Mg3RuNi2In3 [P-62m] by PBEsol => minimum optical phonon frequency ω_min at the Γ point (imaginary modes negative) 71.67 cm⁻¹